harmonic transition-state theory on optB88-vdW//rev-vdW-DF2 gives the Co(PF3)2* fragmentation step giving Co(PF3)* + PF3* on a CoSi(100) slab with an Co/Si mixed termination (remark: the same calculation in rev-vdW-DF2 missed its lab check on barriers; a bond is so stretched that an adsorbate may be little more than its pieces; no saddle, as the path falls straight to the products) a decadic logarithm of the forward rate coefficient in s⁻¹ at 200 °C of 12.4, a decadic logarithm of the forward rate coefficient in s⁻¹ at 300 °C of 12.4 and a decadic logarithm of the forward rate coefficient in s⁻¹ at 400 °C of 12.4.
DFT-r2SCAN gives oxygen vacancy in amorphous In–Zn–O (In:Zn = 1:1) (E_F − E_CBM = 0, Δμ = 0 with respect to ½O2) (remark: a learned potential made the glass; not checked against measurements; some of its traps are shallow in r2SCAN, and may ionise in a larger cell) a site-to-site standard deviation of the formation energy in charge state 0 of 0.34 eV.
DFT-HSE06 predicts that charge-compensated La/Ge co-doped polar orthorhombic Hf0.5Zr0.5O2 (Pca2_1) with La on 6.25% and Ge on 3.12% of cation sites and vacancies on 1.56% of O sites (zero external stress, one Zr15Hf14La2GeO63 SQS supercell, one domain, index 1 for the long axis and 3 for the polar axis, pointing along P relative to fluorite) (remark: not checked against measurements) has a d33 of -1.3 pm/V, a d31 of -4.6 pm/V, a d32 of -1.5 pm/V, a d15 of -3.0 pm/V, a d24 of 8.3 pm/V and an effective thin-film piezoelectric constant d33,f, clamped in plane, along c of -3.05 pm/V.
r2SCAN+rVV10 on rescaled PBEsol geometries predicts that a (335)-oriented surface of CoSi2 (fluorite structure, unreconstructed, stoichiometric, vicinal to (111), terraces terminated by a complete Si-Co-Si trilayer, second most stable edge termination in PBEsol at mid-range chemical potentials, lowest-coordinated atom 5-fold Si) (remark: not checked against measurements) has a surface formation energy of 2.31 J m⁻².
ωB97M-V without VV10//ωB97X-D3(BJ) predicts that gaseous LuCl3 (name: lutetium trichloride) (remark: not checked against measurements) has a static isotropic electronic polarizability α_iso of 11.4 Å³.
harmonic transition-state theory on rev-vdW-DF2 gives the reaction tmeda* + O* → CH3N(CH3)CH2CHN(CH3)CH3* + OH* on Ni(111) (tmeda: tetramethylethylenediamine) (remark: this method missed its lab check on barriers) a log10(k_f/s⁻¹) at 200 °C, per site at unit coverages of -0.6, a log10(k_f/s⁻¹) at 300 °C, per site at unit coverages of 1.8, a log10(k_f/s⁻¹) at 400 °C, per site at unit coverages of 3.5 and a lg(k_rev/s⁻¹) at 300 °C, site-normalised, unit coverages of 1.2.
DFT-PBEsol predicts that the band of the antisymmetric deformation of SiH3 bonded to Si (2 modes per cell) at the reacting site after the step Si2H6(g) → Si2H5* + H* (at neighbouring atoms of two dimers in one row (bare Ge and bare Ge)) on Ge(001)-2×1 surface without adsorbates (2.6 nm² surface cell) (remark: not checked against measurements; the product may have lower forms) has an infrared intensity per cell for polarization perpendicular to the surface of 49 km/mol.
HISS + transition-state theory with r2SCAN prefactors predicts that oxygen vacancy in 2:3:1 amorphous In-Ga-Zn oxide (In:Ga:Zn cation ratio) (174-atom model no. 8) (remark: a learned potential made the glass; not checked against measurements; the highest saddle's energy is only estimated; corrected for the glass's own relaxation) has an activation energy for defect diffusion (charge +2, 100–400 °C) of 1.36 eV and a log10 of the Arrhenius prefactor of the diffusivity in cm²/s for charge +2 between 100 and 400 °C of -1.1.
DFT-r2SCAN predicts that Al2O3 (No. 167) (corundum structure, (0001)[-1100] shear, all other stress components relaxed) (remark: past the first instability in r2SCAN) has a minimum eigenvalue of the acoustic tensor at 21% shear strain of 23.9 GPa.
DFT-PBEsol predicts that wurtzite-structure AlN with 41.7% of its cation sites occupied by Sc ((0001)-oriented film at +1% epitaxial strain, biaxial, one Al28Sc20N48 special quasirandom structure, uniform switching through the hexagonal layered (h-BN-type) phase) (remark: the same calculation in r2SCAN+rVV10 missed its lab check; real films switch at far lower fields) has an intrinsic coercive field from the maximum slope of the switching path, forward of 9.3 MV/cm and an intrinsic coercive field from the maximum slope of the switching path, backward of 9.5 MV/cm.
DFT-r2SCAN gives an O atom (bonded to 1 In, 1 Ga and 1 Zn; 2.96 Å from the defect) at an O vacancy holding one H (charge -1; as H on metal; the missing O was bonded to 1 In and 2 Zn; nearest metals Zn at 1.9 Å, In at 2.4 Å, Zn at 2.8 Å, Ga at 3.2 Å and Ga at 3.4 Å) in low-density amorphous InGaZnO4 (5.24 g/cm³) (remark: not checked against measurements; a learned potential made the glass; metals trap two of the electrons, and in HSE06 such forms are almost never as stable as charge +1; without the cell's charged background, about 0.2 eV higher per unit of positive charge; with the core hole its sign may differ) an initial-state contribution to the O 1s binding energy shift from the average over O atoms in the defect-free film of -0.26 eV and a defect-induced initial-state shift in the O 1s binding energy of the same atom of -0.20 eV.
DD-r2SCAN gives Fe_{i} in beta-Si3N4 (No. 176) (net magnetization 3 μB (q = -1), 2 μB (q = -2), metastable geometry for q = -1) (remark: a lower electronic state was found; such values missed their lab check) a vertical optical emission energy, conduction band to defect, charge -1 before capture of 0.64 eV, a vertical excitation energy from the defect level to the CBM, initial charge state -2 of 3.16 eV, a photon energy of vertical emission on hole capture at charge -2, if radiative of 3.79 eV and a vertical optical transition energy for hole ionization at q = -1 of 6.31 eV.
transition-state theory on r2SCAN+rVV10 predicts that the reaction BuNH2 → C4H10N* + H* (by N-H scission, with the H going to the surface's N; BuNH2 = butylamine) on bare TiN(100) (1.16 nm² cell, gas at 10 Pa) (remark: this method missed its lab check on sticking probabilities) has a log₁₀ of the Arrhenius prefactor for the surface reaction starting from the adsorbed state, in s⁻¹, at 250 °C of 12.7 and a log10(k/s⁻¹) from the adsorbed state at 250 °C of 4.4.
PBE0-D3(BJ)//ωB97X-D3(BJ) gives the gas-phase dissociative ionization e⁻ + GaMe(OH2) → Ga(OH2) + CH3⁺ + 2 e⁻ (remark: not checked against measurements) a thermochemical threshold at 0 K of 12.58 eV.
r2SCAN+rVV10 predicts that CF3 adsorbed on α-cristobalite SiO2(101) with 2.4 OSiMe3 and 2.4 OH per nm² (coverage 0.61 per nm², intact) (remark: one of several forms of this termination; at best metastable, as a reacted form is lower in r2SCAN+rVV10) has a sum of the net atomic Bader charges over the adsorbate of -0.03 e, a vacuum energy level shift on adsorption of 0.05 eV and an adsorbate spin magnetic moment from Hirshfeld partitioning (absolute value) of 0.96 μ_B.
r2SCAN+rVV10 predicts that La on Mo's site in 2H-MoS2 (P63/mmc) (remark: this charge state isn't settled) has a La–S nearest-neighbour bond length for charge -1 of 2.68 Å and a La off-site displacement, q = -1 of 0.02 Å.